First-principles data

AuGaSTe (space group Cc) | PET-MAD-S 1.6 (machine-learned potential) | compression modulus: 24 GPa
KNa2Bi (space group Pmmn) | PET-MAD-S 1.6 (machine-learned potential) | compression modulus: 13 GPa